α-cristobalite SiO2(101) with 4.9 single silanols per nm², those unreacted O-H bonds that were held in place (5 per cell) around the step O-H* + Ru(EtCp)(dmpd) → O-Ru(dmpd)* + EtCpH (dmpd = 2,4-dimethylpentadienyl), 1.6 nm² cell; finite-field PBEsol (remark: not checked against measurements; the product may have lower forms; each bond is taken as a local mode); summed infrared intensity of their stretches (after the step, field normal to the surface): 36 km/mol
Ge(100)-(2×1), with one SH and one H on each dimer, and every SH on the same side of the row, those unreacted S-H bonds that were held in place (2 per cell) around the step S-H* + MoO2Cl2 → S-MoO2Cl* + HCl, 1.3 nm² cell; finite-field PBEsol (remark: not checked against measurements; the product may have lower forms; each bond is taken as a local mode); summed infrared intensity of their stretches (after the step, field normal to the surface): 0.0 km/mol
hydroxylated α-Al2O3(0001), with 15.3 bridging OH per nm², those unreacted O-H bonds that were held in place (19 per cell) around the step O-MoCl4* + H2O → O-MoCl3(OH)* + HCl (earlier: MoCl5 binds at O-H and loses Cl as HCl), 1.4 nm² cell; finite-field PBEsol (remark: not checked against measurements; each bond is taken as a local mode); summed infrared intensity of their stretches (before the step, field normal to the surface): 313 km/mol
β-Si3N4(10-10) surface terminated with 4.5 NH2 and 4.5 NH per nm², those unreacted N-H bonds that were held in place (1 per cell) around the step N-H* + HfCl4 → N-HfCl3* + HCl, 1.3 nm² cell; finite-field PBEsol (remark: not checked against measurements; each bond is taken as a local mode); summed infrared intensity of their stretches (before the step, field normal to the surface): 3 km/mol
amorphous InGaZnO4 slab bearing 6.9 OH per square nanometer of surface, those unreacted O-H bonds that were held in place (4 per cell) around the step O-H* + O-ZnEt* → (O)2Zn* + C2H6 (earlier: ZnEt2 binds at O-H and loses Et as C2H6), 1.2 nm² cell; finite-field PBEsol (remark: not checked against measurements; one small patch, and a learned potential made the glass; each bond is taken as a local mode); summed infrared intensity of their stretches (before the step, field normal to the surface): 28 km/mol
hydroxylated (001) face of monoclinic-phase HfO2 with bridge-bonded OH at an areal density of 7.6 nm⁻², those unreacted O-H bonds that were held in place (3 per cell) around the step O-H* + O-MoO2Cl* → (O)2MoO2* + HCl (earlier: MoO2Cl2 binds at O-H and loses Cl as HCl), 1.1 nm² cell; finite-field PBEsol (remark: not checked against measurements; each bond is taken as a local mode); summed infrared intensity of their stretches (before the step, field normal to the surface): 20 km/mol